Compound	Space group	Case	Functional	Theoretical largest energy gap near the Fermi level [eV]	Theoretical energy separation between the highest filled and lowest empty states [eV]
double perovskite strontium aluminum tantalate	Fm-3m	S_{O} defect, 8.33% S	HSE06	4.103	4.103
Cs2MgSnTe4	I-42m	Rb_{Cs} defect, 1 in 8	HSE06	2.006	2.006